Simulation summary

r2SCAN+rVV10 run on Fr2NpBr6 (Fm-3m) finished: splitting between the top valence band and the next same-spin band = 0.00 eV
r²SCAN run on K2CrH5 (P4/mmm) finished: splitting between the top valence band and the next same-spin band = 0.07 eV
r2SCAN+U run on Ni2O(SO4) (C2/m, #12) finished: splitting between the top valence band and the next same-spin band = 0.26 eV
r²SCAN run on LiGdPtSn (F-43m, #216) finished: splitting between the top valence band and the next same-spin band = 0.17 eV
r2SCAN+U+rVV10 run on Cs2KMoCl6 (Fm-3m, #225) finished: splitting between the top valence band and the next same-spin band = 0.06 eV
r²SCAN run on RbLiFeSe2 (I-4m2, #119) finished: splitting between the top valence band and the next same-spin band = 0.04 eV
r2SCAN+U+rVV10 run on CsFe2SnBr8 (P1, #1) finished: splitting between the top valence band and the next same-spin band = 0.16 eV
r²SCAN run on Cu4ZnFeGe2S8 (Amm2, #38) finished: splitting between the top valence band and the next same-spin band = 0.00 eV
r²SCAN run on UH2Te (Pmmn, #59) finished: splitting between the top valence band and the next same-spin band = 0.12 eV
r2SCAN+U run on SrCaCoO4 (P-1) finished: splitting between the top valence band and the next same-spin band = 0.03 eV
r²SCAN run on CaMn2PN (Cmcm, #63) finished: splitting between the top valence band and the next same-spin band = 0.31 eV
r²SCAN run on CsCuGaF6 (Imma, #74) finished: splitting between the top valence band and the next same-spin band = 0.66 eV
r2SCAN+U run on KVPO4·H2O (Pmn2_1, #31) finished: splitting between the top valence band and the next same-spin band = 0.03 eV
r2SCAN+U run on Sr2FeAuO6 (C2/m) finished: splitting between the top valence band and the next same-spin band = 0.08 eV
r²SCAN run on GdLuO3 (Pnma, #62) finished: splitting between the top valence band and the next same-spin band = 0.00 eV
r2SCAN+U run on ScV2O6 (Cm) finished: splitting between the top valence band and the next same-spin band = 1.76 eV